First-principles data

With PW91, we obtain for Ta4NbC5 (I4/mmm) an average DOS within approximately ±0.2 eV of the Fermi level of 0.327 states/eV per atom.

Calculations on NiAg3 (P4/mmm) with EAM (force field) (remark: without LO-TO splitting) yield a highest-frequency Γ mode without LO–TO splitting of 207 1/cm.